Simulation summary

- indium monosulfide (#194): PBE (remark: doubtful: it includes the strain energy of another functional's geometry) formation enthalpy -0.34 eV atom⁻¹ [observed: InS (Pnnm): formation enthalpy -138.1 kJ/mol (298.15 K)]